LaSnGe (space group Cmcm)
functional: r2SCAN, for the best-conducting or the mean polarisation
remark: above a zero of ε1 at 2.57 eV that is too damped to count
energy of the lowest plasmon for the best-conducting or the mean polarisation: 13.32 eV

Cr3 N2(20-25) (space group R-3c, No. 167)
functional: r2SCAN meta-GGA
surface energy: 1.77 J/m²

InGa4As5 (space group Imm2)
functional: r2SCAN+rVV10
lattice thermal conductivity along a at 300 K by the Boltzmann equation in r2SCAN: 24.53 W/(m K)
lattice thermal conductivity along b at 300 K by the Boltzmann equation in r2SCAN: 17.49 W/(m K)
lattice thermal conductivity along c at 300 K by the Boltzmann equation in r2SCAN: 20.28 W/(m K)
free path beyond which half of the heat is carried at 300 K by the Boltzmann equation in r2SCAN: 269.5 nm
mean lattice thermal conductivity with one isotope of each element at 300 K by the Boltzmann equation in r2SCAN: 20.95 W/(m K)
share of the heat-carrying phonons' scattering that is by four-phonon collisions at 300 K by the Boltzmann equation in r2SCAN: 10.7 %

Ca10 O25 V6 (space group P-6, No. 174)
functional: r2SCAN meta-GGA
volume: 14.3 Å³ per atom

Al2 Se3 (space group I4_1md, No. 109)
functional: r2SCAN+rVV10
theoretical least direct gap: 2.99 eV
experiment: Al2 Se3 (wurtzite, P63mc): band gap 3.1 eV (298 K)

Cl1 S1 Ti1 (space group Pmmn, No. 59)
functional: r2SCAN+D4
energy of formation: -1.79 eV per atom

Co8 Nb1 Zr3 (space group R3m, No. 160)
functional: r2SCAN+DMFT at 600 K with a fixed double counting
remark: with mostly assumed scattering
paramagnet's electronic thermal conductivity at 600 K by DMFT: 22.6 W/(m K)

Ba1 La1 Mg1 O6 Ru1 (space group I-4, No. 82)
functional: harmonic phonons (r2SCAN, with PBEsol+U's Born charges)
lowest optical phonon at Γ (negative if imaginary) by r2SCAN: -44 cm⁻¹
highest phonon at Γ without the LO shift by r2SCAN: 728 cm⁻¹
lowest phonon among the waves that double the cell (negative if imaginary) by r2SCAN: 44 cm⁻¹
most imaginary phonon (negative, or 0 if there is none) by r2SCAN: -44 cm⁻¹
top of the phonon spectrum by r2SCAN: 728 cm⁻¹